Computed values

compound & symmetry & case & functional & remark & result \\
\hline
C₄S₂F₁₂ & #14 & (112̄) face & r2SCAN+D4 & - & E_surf 0.10 J/m2 \\
CoSeS & #198 & - & DFT (r2SCAN) & - & compression modulus 105 GPa \\
Fe3PtN & Pm-3m & - & DFT (r2SCAN) & - & average volume per atom 11.4 Å³/atom \\
SnHgK₂Se₄ & #121 & (110) face & DFT (r2SCAN) & may be polar & E_surf 0.70 J/m2 \\